Computed values

Compound; Symmetry; Theory; Result
CuZn₄; Cm; DFT (r2SCAN); "Im ε_inter at ħω = 0.5 eV 42; Im ε_inter at ħω = 0.75 eV 46; Im ε_inter at ħω = 1 eV 41; Im ε_inter at ħω = 1.25 eV 23; Im ε_inter at ħω = 1.5 eV 24; Im ε_inter at ħω = 2 eV 18"
ZrTa₂Ir₂Ga₂; R3̄m; DFT (r2SCAN); "Im ε_inter at ħω = 3 eV 16; Im ε_inter at ħω = 5 eV 10"
Mg₃ZrRh₂; Amm2; DFT (r2SCAN); "Im ε_inter at ħω = 0.5 eV 82; Im ε_inter at ħω = 0.75 eV 55; Im ε_inter at ħω = 1 eV 40; Im ε_inter at ħω = 1.25 eV 32; Im ε_inter at ħω = 1.5 eV 23; Im ε_inter at ħω = 2 eV 18"
Rh₄SnGe₃; Pm; DFT (r2SCAN); "Im ε_inter at ħω = 3 eV 13; Im ε_inter at ħω = 5 eV 12"
La₂Au₃ZnAl₄; P4̄m2; DFT (r2SCAN); "Im ε_inter at ħω = 0.5 eV 54; Im ε_inter at ħω = 0.75 eV 34; Im ε_inter at ħω = 1 eV 26; Im ε_inter at ħω = 1.25 eV 23; Im ε_inter at ħω = 1.5 eV 18; Im ε_inter at ħω = 2 eV 14"
Ca6AgZn5; Cmmm; DFT (r2SCAN); "Im ε_inter at ħω = 0.5 eV 49; Im ε_inter at ħω = 0.75 eV 15; Im ε_inter at ħω = 1 eV 7.3; Im ε_inter at ħω = 1.25 eV 4.7; Im ε_inter at ħω = 1.5 eV 3.8; Im ε_inter at ħω = 2 eV 5.8"
tetradymite-type Hf2PTe2; R-3m; r²SCAN+rVV10; "Im ε_inter at ħω = 3 eV 10; Im ε_inter at ħω = 5 eV 8.2"
Ta₃W; P4/mmm; DFT (r2SCAN); "Im ε_inter at ħω = 0.5 eV 44; Im ε_inter at ħω = 0.75 eV 13; Im ε_inter at ħω = 1 eV 7.4; Im ε_inter at ħω = 1.25 eV 6.8; Im ε_inter at ħω = 1.5 eV 8.2; Im ε_inter at ħω = 2 eV 12"